First-principles data

crystal & system & theory & remark & share of sites most stable in charge state +2 [%] & share of sites most stable in charge state 0 [%] \\
\hline
V_O defect in amorphous In-Sn-Zn oxide, In/Sn/Zn = 3/1/2 & EF = EC, 22 sampled sites capable of trapping electrons & HISS & a learned potential made the glass; not checked against measurements & 73 & 27 \\
V_O defect in amorphous In-Ga-Zn oxide, In/Ga/Zn = 2/3/1 & EF = EC, 32 sampled sites capable of trapping electrons & HSE06 & a learned potential made the glass; not checked against measurements & 62 & 38 \\